Ti5Te4 [I4/m], (110) surface, 14.3 Å film
functional: HISS
workfunction: 3.90 eV

NbS [P-3m1], F substituting for S, 1 in 18
functional: WC
N(E) within ~0.4 eV of E_F: 0.610 states/eV per atom

SrLaCuSe3 [P21/m], (010) surface, 4.1 Å film
functional: HISS+SOC
calculated minimum direct band gap: 3.173 eV

KLiHgF6 [P312], neutral He interstitial defect (He_i), 27 atoms/cell
functional: r²SCAN
max. displacement of host atoms: 0.108 Å

Pd2NiF8 [C2/m], (100) slab, slab thickness = 8.9 Å
functional: SOGGA
remark: not the ground state
N(E) within ~0.2 eV of E_F: 0.538 states/eV per atom
largest atomic spin magnetic moment: 0.939 μ_B

La3Rh9P2 [P-3m1], As dopant on a P site (AsP), sublattice concentration 1/4
functional: PET-OMat-S (machine-learned potential)
substitutional energy: 1.29 eV

Hf2Co4Ga3 [C2/m]
functional: PBEsol+DMFT
largest screened d-shell local moment in the paramagnetic phase: 0.464 μ_B
highest instantaneous on-site magnetic moment of the d electrons: 1.456 μ_B
ratio of the quasiparticle effective mass to the band mass: 1.754

Mg2FeTaO6 [R3], neutral Ta monovacancy (VTa), 40 atoms/cell
functional: M08-SO
remark: not the ground state; doubtful
calculated largest energy gap near the Fermi level: 2.214 eV

Ba2LaTaO6 [R-3], S dopant on an O site (SO), sublattice concentration 1/18
functional: r²SCAN
substitutional energy: 2.70 eV

Ti2Ta [P6/mmm], (10-11) slab, slab thickness = 11.3 Å
functional: r²SCAN
remark: doubtful: the cell's symmetry or starting geometry may have kept it from a lower structure
slab thickness between the outermost nuclei: 9.294 Å

Y2LuAlO6 [R-3], neutral O vacancy, 30-atom cell
functional: r²SCAN
max. displacement of host atoms: 0.080 Å

Ca2La4As3N2 [I4/mmm], neutral As vacancy (8-fold site), 33-atom cell
functional: r2SCAN+rVV10
N(E) within ~0.4 eV of E_F: 0.271 states/eV per atom

Y9Zn2Ga [Cmmm]
functional: GGA-PBEsol
speed of sound (longitudinal, polycrystalline): 4.067 km/s
speed of sound (shear waves, polycrystal): 2.321 km/s
Debye temperature derived from elastic moduli: 257.2 K

Ta3PbS6 [P63/mcm], Nb dopant on a Ta site (NbTa) (site 1 of 2), sublattice concentration 1/12
functional: r2SCAN+rVV10+SOC
N(E) within ~0.4 eV of E_F: 0.298 states/eV per atom

NiNbP2 [P63/mmc]
functional: PET-OMat-S (machine-learned potential)
Hill-averaged shear modulus G_H: 100.8 GPa
polycrystalline Young's modulus (Hill): 251.9 GPa
single-crystal elastic constant C11: 290.9 GPa
single-crystal elastic constant C12: 133.6 GPa
single-crystal elastic constant C13: 88.92 GPa
single-crystal elastic constant C33: 304.6 GPa

CoAs2O6 [P-31m], (10-11) slab, slab thickness = 12.1 Å
functional: PBEsol+DMFT
remark: not the ground state
largest screened d-shell local moment in the paramagnetic phase: 2.941 μ_B
highest instantaneous on-site magnetic moment of the d electrons: 2.954 μ_B

γ-TiAl [P4/mmm], Pb dopant on an Al site (PbAl), sublattice concentration 1/16
functional: r²SCAN
N(E) within ~0.4 eV of E_F: 0.775 states/eV per atom

Fe13Ge3 [Pm-3m], As dopant on a Ge site (AsGe), sublattice concentration 1/6
functional: r²SCAN
cell parameter a: 5.770 Å
average bond length at the dopant site (8 nearest neighbors): 2.510 Å
volumetric strain based on volume per atom: 0.061 %

PtSbAs [P213], (001) slab, slab thickness = 12.4 Å
functional: N12-SX
EA: 4.54 eV

HfNbSn [I4/mmm]
functional: rev-vdW-DF2
remark: doubtful: it includes the strain energy of another functional's geometry
heat of formation: -0.30 eV per atom

SrSnS2 [Pmn21], (010) slab, slab thickness = 11.8 Å
functional: HSE
calculated E_gap: 1.00 eV

D019 Ti3In, Ga dopant on an In site (GaIn), sublattice concentration 1/6
functional: optPBE-vdW
substitutional energy: -0.65 eV

Hf2ZrC2N [P3m1], (11-20) slab, slab thickness = 8.1 Å
functional: r2SCAN+SOC
workfunction: 3.25 eV

SrAuAs [P63/mmc], (11-20) surface, 4.5 Å film
functional: TM
remark: doubtful: it includes the strain energy of another functional's geometry
E_surf: 0.91 J/m²